First-principles data

Crystal & Symmetry & System & Theory & Remark & Result \\
\hline
ScLa$_2$Y & I-4m2, No. 119 & - & PET-MAD-S 1.6 (machine-learned potential) & - & frequency of the lowest Γ-point optical mode (negative values denote imaginary frequencies) 19.90 cm^-1 \\
LaNiSb & F-43m, No. 216 & - & PET-OMat-S (machine-learned potential) & - & frequency of the lowest Γ-point optical mode (negative values denote imaginary frequencies) 117.4 cm^-1 \\
LiYCu4 & F-43m & - & DFT (LDA) & - & frequency of the lowest Γ-point optical mode (negative values denote imaginary frequencies) 137.3 cm^-1 \\
Nb$_4$Rh$_4$Ga$_2$BiSb & I-4, No. 82 & - & DFT-HSE06 & - & frequency of the lowest Γ-point optical mode (negative values denote imaginary frequencies) 97.62 cm^-1 \\
YbNi$_2$Si$_2$ & I4/mmm, No. 139 & -0.75% (100) biaxial strain & DFT-r2SCAN & - & frequency of the lowest Γ-point optical mode (negative values denote imaginary frequencies) 132.8 cm^-1 \\
Zr$_2$InB$_2$ & Cmmm, No. 65 & - & DFT-HSE06 & - & frequency of the lowest Γ-point optical mode (negative values denote imaginary frequencies) 114.8 cm^-1 \\
Ag$_2$In & Fd-3m, No. 227 & - & DFT-PBEsol & - & frequency of the lowest Γ-point optical mode (negative values denote imaginary frequencies) -50.43 cm^-1 \\
Fe3MgSn2 & P6/mmm & - & DFT-HSE06 & doubtful & frequency of the lowest Γ-point optical mode (negative values denote imaginary frequencies) -61.78 cm^-1 \\
AlSiO$_3$ & P-31m, No. 162 & - & DFT-r2SCAN & - & frequency of the lowest Γ-point optical mode (negative values denote imaginary frequencies) 275.0 cm^-1; orientation-averaged phonon thermal conductivity at 300 K 59.30 W/mK; 300 K lattice thermal conductivity (LTC) transverse to the c axis 66.41 W/mK; lattice thermal conductivity in the c direction at 300 K 45.08 W/mK \\
WRh$_2$Cu & Pmmm, No. 47 & - & DFT-PBEsol & - & frequency of the lowest Γ-point optical mode (negative values denote imaginary frequencies) 114.3 cm^-1; electron-phonon coupling strength λ 0.366; mean free path of electrons at 300 K 8.450 nm \\
ZnCd$_2$S$_2$Se & P1, No. 1 & - & PET-OMAD-S (machine-learned potential) & - & frequency of the lowest Γ-point optical mode (negative values denote imaginary frequencies) 20.41 cm^-1 \\
SrInN & P4/nmm, No. 129 & - & DFT-PBEsol & - & frequency of the lowest Γ-point optical mode (negative values denote imaginary frequencies) 86.99 cm^-1 \\